formula  case  method  remark  result
bare anatase TiO2(101)  surface O atom (bonded to 2 Ti, and to Mo of the adsorbate; 0.1 Å above the adsorbate-free surface's top heavy atom) beside intact adsorbed MoOCl4, coverage 0.86 per nm²  PBEsol ΔSCF on r2SCAN+rVV10 geometries  its lab check passed, but had no case like this; partly dissociated, with a bond stretched by over 18%; at best metastable, as a reacted form is lower  binding energy E_b of the oxygen 1s level with respect to the vacuum level of the surface without adsorbates (calibrated to one measured line) 536.49 eV; O 1s CLS relative to the substrate component 0.82 eV
pristine monoclinic HfO2(-111)  surface O atom (bonded to 2 Hf, and to Zr of the adsorbate; 0.1 Å above the adsorbate-free surface's top heavy atom) beside intact adsorbed Zr(NMe2)4, coverage 0.76 per nm²  HSE06 ΔSCF on r2SCAN+rVV10 geometries  its lab check passed, but had no case like this  binding energy E_b of the oxygen 1s level with respect to the vacuum level of the surface without adsorbates (calibrated to one measured line) 534.76 eV; O 1s CLS relative to the substrate component -0.73 eV
adsorbate-free Cu (111) facet  O atom (bonded to C and Ti; one of 2 alike) of intact adsorbed Ti(OMe)4, coverage 1.14 per nm²  PBEsol ΔSCF on r2SCAN+rVV10 geometries  its lab check passed, but had no case like this; the hole is probably overscreened in this small cell; a charge-transfer final state, so the main line may lie higher  O 1s binding energy (referenced to the Fermi level, calibrated to one measured line) 531.74 eV
bare monoclinic ZrO2(-111)  O atom (bonded to C, and to Zr of the surface) of intact adsorbed acetone, coverage 0.75 per nm²  HSE06 ΔSCF on r2SCAN+rVV10 geometries  its lab check passed, but had no case like this; a bond of the surface opens  binding energy E_b of the oxygen 1s level with respect to the vacuum level of the surface without adsorbates (calibrated to one measured line) 535.63 eV; O 1s CLS relative to the substrate component 0.45 eV